{"compound": "free pair of neutral oxygen and magnesium atoms", "system": "lowest-energy state found, classical scattering from the repulsive branch, as a function of c.m. collision energy", "method": "scalar-relativistic ωB97M-V", "remark": "not checked against measurements", "momentum-transfer cross section (at 100 eV) [Å²]": 1.85, "momentum-transfer cross section (at 300 eV) [Å²]": 0.927, "momentum-transfer cross section (at 1000 eV) [Å²]": 0.402, "momentum-transfer cross section (at 3000 eV) [Å²]": 0.152}
{"compound": "clean (0001) surface of cobalt", "system": "C atom (in C10H9Ru; bonded to H, 2 C and Ru; one of 9 alike) of reacted RuCp2 (split into C10H9Ru (on Co) and H (on Co)), adsorbed at an areal density of 1.19/nm²", "method": "PBEsol ΔSCF on r2SCAN+rVV10 geometries", "remark": "its lab check passed, but had no case like this; other products may be lower; the hole is probably overscreened in this small cell; a charge-transfer final state, so the main line may lie higher", "core-level C 1s binding energy (from the Fermi level, calibrated to one measured line) [eV]": 285.03}
{"compound": "(2×1)-O/Mo(110) with 1/2 ML of O at 3-fold sites", "system": "reaction SiMe3(NMe2) → SiMe3* + NMe2* (SiMe3(NMe2) = (dimethylamino)trimethylsilane), 1.12 nm² supercell", "method": "r2SCAN+rVV10", "remark": "this method missed its lab check on barriers", "activation barrier (from the adsorbed state) [eV]": 0.58, "transition-state energy (relative to the separated reactants) [eV]": -0.35}
{"compound": "otherwise H-terminated Si(001)-(2×1)", "system": "reaction SiHCl3(g) → SiHCl2* + Cl* (dissociative adsorption; SiHCl2 goes to the Si atom and Cl to the Ga atom) at the two atoms of one dimer (bare Si and bare Ga), 2.36 nm² surface cell", "method": "transition-state theory on r2SCAN+rVV10", "remark": "this method missed its lab check on barriers", "log10 of the rate of crossing the barrier in s⁻¹ (from the gas at 1 Torr, per free site, 400 °C)": 0.2, "log10 of the rate of crossing the barrier in s⁻¹ (from the gas at 1 Torr, per free site, 600 °C)": 0.5, "log10 of the rate of crossing the barrier in s⁻¹ (from the gas at 1 Torr, per free site, 800 °C)": 0.8, "log10 of the rate of crossing the barrier in s⁻¹ (from the gas at 1 Torr, per free site, 1000 °C)": 1.0, "log10 of the rate constant of crossing the barrier in s⁻¹ (from the adsorbed state, 400 °C)": 8.4, "log10 of the rate constant of crossing the barrier in s⁻¹ (from the adsorbed state, 600 °C)": 9.2}
{"compound": "amorphous InGaZnO_x (In/Ga/Zn molar ratio 4/2/3)", "system": "O atom (bonded to 2 In, 1 Ga and 1 Zn; to 2 In and 1 Ga without the defect; 3.83 Å from the defect) at interstitial H (charge +1; as a hydroxyl; nearest metals Zn at 2.3 Å, In at 2.4 Å, Ga at 2.5 Å, Zn at 2.7 Å and In at 3.0 Å)", "method": "HSE06 on r2SCAN geometries", "remark": "such values missed their lab check; a learned potential made the glass; includes a lasting rearrangement of the glass", "quadrupole coupling C_Q of ¹⁷O [MHz]": -3.43}
{"compound": "gas-phase reaction Li(iPr-amd) + H2O → Li(OH) + HiPr-amd", "system": "iPr-amd: N,N'-diisopropylacetamidinato", "method": "transition-state theory on ωB97M(2)//PBE0-D3(BJ)", "remark": "not checked against measurements; the saddle lies below the separated products; the reactants first form a complex; the barrier from the reactants' complex may be much higher", "log10 of the rate per molecule in s⁻¹ under 100 Pa of the co-reactant (200 °C)": 3.7, "log10 of the rate per molecule in s⁻¹ under 100 Pa of the co-reactant (300 °C)": 4.3, "log10 of the rate per molecule in s⁻¹ under 100 Pa of the co-reactant (400 °C)": 4.8}
{"compound": "Co at the Σ9 (114)[1-10] symmetric tilt grain boundary in fcc Cu", "system": "substituting for Cu 3.0 Å from the boundary plane, one solute atom per 1.08 nm²", "method": "r²SCAN", "remark": "this method missed its lab check", "segregation energy from a substitutional site in bulk Cu (negative if bound) [eV]": 0.05}
{"compound": "gaseous PtF2⁺", "system": "quartet, cation of: platinum difluoride", "method": "ωB97X-D3(BJ)", "zero-point energy [eV]": 0.118}
{"compound": "bare W(110)", "system": "reaction Mo(cht)(CO)3 → Mo(cht)(CO)2* + CO* (Mo(cht)(CO)3 = tricarbonyl(cycloheptatriene)molybdenum) at a full inhibitor layer of acetic acid (bound by AcOH → C2H3O2* + ½ H2; 7.4 per nm²), less one molecule per cell,, 1.48 nm² cell, gas at 10 Pa", "method": "transition-state theory on optB88-vdW//r2SCAN+rVV10", "remark": "not checked against measurements; a lower path may exist; an unconfirmed saddle; with estimated vibrations", "log10 of the net rate per site in s⁻¹, ignoring competing reactions (150 °C)": -18.9, "log10 of the net rate per site in s⁻¹, ignoring competing reactions (250 °C)": -16.1, "log10 of the net rate per site in s⁻¹, ignoring competing reactions (350 °C)": -14.2}
{"compound": "2H-WS2 (P63/mmc) with a substitutional Br_S density of 7.7×10²⁰ cm⁻³ (2.08% of the S sublattice)", "system": "bulk layered structure, periodically repeated neutral impurities, r2SCAN+rVV10 lattice of the pure host, spin-orbit coupling not included", "method": "LAK on r2SCAN+rVV10 geometries", "remark": "not checked against measurements; its carriers are neither clearly free nor bound", "shift on doping of the lowest level into which the conduction band edge splits (majority spin) [eV]": -0.293, "spectral weight of the lowest level into which the conduction band edge splits (majority spin) [%]": 25, "shift on doping of the second-lowest level into which the conduction band edge splits (majority spin) [eV]": -0.074, "spectral weight of the second-lowest level into which the conduction band edge splits (majority spin) [%]": 38, "shift on doping of the third-lowest level into which the conduction band edge splits (majority spin) [eV]": 0.006, "spectral weight of the third-lowest level into which the conduction band edge splits (majority spin) [%]": 26}
{"compound": "aluminum atom replacing hafnium in a free-standing 1T-HfS2 monolayer", "method": "HSE06", "remark": "depends on the cell's size; not checked against measurements", "formation energy when neutral (from fcc Al and hcp Hf) [eV]": 3.89}
{"compound": "single K adatom on a free-standing pristine 1H-NbS2 monolayer", "system": "at its adsorption site", "method": "rev-vdW-DF2", "Bader charge of K [e]": 0.88, "Hirshfeld moment of K [μB]": 0.00, "net spin moment [μB]": 0, "shortest K-S distance [Å]": 3.06}
{"compound": "bare Pt(111)", "system": "reaction RuCp2 → Ru(C5H5)* + C5H5* (RuCp2 = bis(cyclopentadienyl)ruthenium), 1.07 nm² cell", "method": "rev-vdW-DF2//r2SCAN+rVV10", "remark": "r2SCAN+rVV10 missed its lab check on barriers; a higher saddle may lie on the way; crowded by its periodic images; its electronic state is in doubt; the adsorbed molecule has a nearly broken bond", "activation barrier (from the adsorbed state) [eV]": 0.24}
{"compound": "amorphous SiO2 terminated with free OH groups at 1.4 per nm²", "system": "etch step (*O)SiF3 + HF(g) → *OH + SiF4(g) (HF breaking the last Si-O back bond, with a neighbouring group of the surface as the proton's relay; once the site has reacted with 2 HF), surface Si with pre-reaction bonds to F of 1.56, 1.57 and 1.58 Å and to O of 1.59 Å, of which the 1.59 Å one breaks, lateral cell area 1.45 nm²", "method": "r2SCAN+rVV10", "remark": "one patch of a glass that a learned potential made; one site of one small amorphous model; the surface is metastable, as it has a lower form", "highest occupied level of the slab (before the step, relative to vacuum) [eV]": -8.31, "lowest unoccupied level of the slab (before the step, relative to vacuum) [eV]": -2.38, "highest occupied level of the slab (after the step, with any gaseous product gone, relative to vacuum) [eV]": -7.64, "lowest unoccupied level of the slab (after the step, with any gaseous product gone, relative to vacuum) [eV]": -1.72}
{"compound": "calcium fluoride CaF2", "space_group": "Fm-3m", "system": "fluorite structure, (111)[11-2] shear, other stress components relaxed", "method": "RPBE", "true shear stress (at 1.4% shear strain) [GPa]": 0.52, "true shear stress (at 3.5% shear strain) [GPa]": 1.28, "true shear stress (at 7% shear strain) [GPa]": 2.48, "true shear stress (at 10.5% shear strain) [GPa]": 3.51, "true shear stress (at 14% shear strain) [GPa]": 4.33, "true shear stress (at 15.8% shear strain) [GPa]": 4.54}
{"compound": "[Al(C10H12N2O8)(OH)]²⁻(aq)", "system": "octahedral, singlet, ligand bound by 2 amine N and 3 carboxyl O; ligand, in any protonation state: ethylenediaminetetraacetate", "method": "ωB97M-V/SMD//B3LYP-D4 with no outer waters", "intrinsic atomic orbital charge on Al [e]": 1.35, "intrinsic atomic orbital charge on the ethylenediaminetetraacetate ligand [e]": -2.73, "intrinsic atomic orbital charge on the hydroxide ligand [e]": -0.62, "intrinsic atomic orbital charge on the most positive H [e]": 0.377}
{"compound": "In3AlAs4", "space_group": "P-43m", "system": "interstitial F, an ordered alloy", "method": "DD-RSH-CAM", "remark": "a lower state may be missing; this method missed its lab check", "highest stable charge [e]": 1, "lowest stable charge [e]": -1}
{"compound": "Ni", "space_group": "Fm-3m", "system": "cadmium as a solute on the (100) face, unreconstructed vicinal (9 -1 1) surface, steps along [011], terrace width 11.0 Å, one Cd per 7.3 Å of step length, Cd adatom at a terrace site", "method": "PBEsol", "remark": "converged only to about 0.04 eV", "change in the work function from the clean surface's [eV]": -0.50}
{"compound": "Si(nPr)Cl3 adsorbed on β-Si3N4(0001) with 6.0 F and 6.0 NH per nm²", "system": "coverage 0.67 per nm², intact", "method": "RPBE-D3//r2SCAN+rVV10", "remark": "not checked against measurements", "adsorption energy (negative if bound) [eV]": -0.49}
{"compound": "chlorine at the coincidence-lattice interface between Mo(110) and the Si-terminated (111) face of cubic 3C-SiC", "system": "one impurity atom per 0.84 nm², near-coincidence match of 6:5 surface cells, in-plane rotation 19.5°, misfit accommodated by straining SiC 2.3% and 0.2%", "method": "PBEsol", "remark": "not checked against measurements; an idealized interface, with no sites tried inside the SiC", "segregation energy from a substitutional site in bulk Mo (negative if bound) (most stable site) [eV]": -2.12}
{"compound": "reaction NiCl2(g) + e⁻ → NiCl⁺(g) + Cl⁻(g) + e⁻", "method": "ωB97M-V//ωB97X-D3(BJ)", "remark": "not checked against measurements", "thermochemical threshold energy at 0 K [eV]": 9.37}
{"compound": "bare, unpassivated amorphous InGaZnO4", "system": "C atom (bonded to 2 H, O and C; C-O 1.46 Å, C-C 1.51 Å) of intact adsorbed Si(OEt)4, adsorbed at an areal density of 0.86/nm²", "method": "r2SCAN+rVV10", "remark": "one small patch, and a learned potential made the glass; at best metastable, as a reacted form is lower", "bond length C-H [Å]": 1.09, "height above the adsorbate-free surface's top heavy atom [Å]": 1.2}
{"compound": "2H-WSe2", "space_group": "P63/mmc", "system": "Sn dopant on a Se site", "method": "HSE06", "remark": "a charge may not be stable", "transition level above valence band (+1/0) [eV]": 0.03, "transition level below conduction band (+1/0) [eV]": 1.48}
{"compound": "free pair of neutral nickel and arsenic atoms", "system": "most stable electronic state found, E = 0 for the dissociated atoms", "method": "scalar-relativistic r2SCAN", "remark": "not checked against measurements", "interaction energy (0.6 Å apart) [eV]": 807.0, "interaction energy (0.7 Å apart) [eV]": 467.7, "interaction energy (0.8 Å apart) [eV]": 277.0, "interaction energy (0.9 Å apart) [eV]": 164.2, "interaction energy (1 Å apart) [eV]": 96.10, "interaction energy (1.1 Å apart) [eV]": 56.84}